| compound | symmetry | case | functional | remark | DOS within ~0.4 eV of E_F [states/eV per atom] |
|---|---|---|---|---|---|
| Ba2IrGa | R3m | - | hybrid DFT (HSE06) | - | 0.768 |
| Ba2YPd3Sb4 | C222 | - | DFT (PBEsol) | - | 0.378 |
| ScPtGa | P-6m2 | point defect Nb_Sc, 1 in 12 | DFT (PBEsol) | - | 0.580 |
| Sc6PtTe2 | P31m | - | HISS | - | 0.712 |
| ScNi8Au3 | R3m | point defect Sc_Au^0 (next to 3 Au, 12 Ni and 1 Sc), 36-atom cell | DFT (PBEsol) | doubtful: the average over energy may be far from the value at the Fermi level itself, and can even change the other way | 1.040 |
| LaTi2Rh2 | I4/mmm | point defect La_Ti^0, 25-atom cell | DFT (PBEsol) | - | 0.884 |
| Ti3Mo2Ni | P4/mmm | point defect Zr_Ti (14-fold site), 16.7% Zr | hybrid DFT (HSE06) | - | 0.827 |
| Ge5Te6 | C2/m | point defect Sb_Ge (site 2 of 3), 1 in 15 | OFR2 | - | 0.446 |